Formula, Case, Method, Remark, Molecular adsorption energy (negative if bound) [eV]
amorphous SiO2 with 4.1 OH/nm², "bis(ethylcyclopentadienyl)ruthenium adsorbed on a full inhibitor layer of trimethoxy(propyl)silane (bound by Si(nPr)(OMe)3 + H* → SiC5H13O2* + CH4O; 2.8 per nm²), in-plane cell area 1.45 nm²", optB88-vdW//r2SCAN+rVV10, not checked against measurements; one patch of a glass that a learned potential made; the slab has a lower form, -0.86
amorphous Si3N4 with 4.3 NH2 and 4.3 NH per nm², "tetrakis(dimethylamido)hafnium adsorbed on a full inhibitor layer of acetylacetone (enol) (bound by Hacac + NH2* → C5H7O2* + NH3; 3.4 per nm²), 1.16 nm² cell", r2SCAN+rVV10, not checked against measurements; one patch of a glass that a learned potential made; the slab has a lower form, -1.04
clean (0001) facet of Ru, "bis(ethylcyclopentadienyl)ruthenium adsorbed on a full inhibitor layer of acetic acid (bound by AcOH → C2H3O2* + ½ H2; 7.6 per nm²), less one molecule per cell,, in-plane cell area 1.57 nm²", r2SCAN+rVV10, not checked against measurements, -0.65
amorphous Al2O3 with 7.2 OH per nm², "butylsilane adsorbed, 1.11 nm² cell", optB88-vdW//r2SCAN+rVV10, not checked against measurements; includes a surface proton's move; one patch of a glass that a learned potential made; the slab has a lower form, -0.92
clean (110) facet of W, "trimethylaluminium adsorbed on a full inhibitor layer of (dimethylamino)trimethylsilane (bound by SiMe3(NMe2) → SiC5H14N* + ½ H2; 2.0 per nm²), less one molecule per cell,, in-plane cell area 1.48 nm²", optB88-vdW//r2SCAN+rVV10, not checked against measurements, -1.82